Calculated properties

sphalerite (zinc(II) sulfide), substitutional boron impurity at the zinc site, site fraction 1/27
functional: r²SCAN-L
remark: doubtful
net spin moment of the cell: 0.249 μB
largest spin moment on one atom: 0.035 μB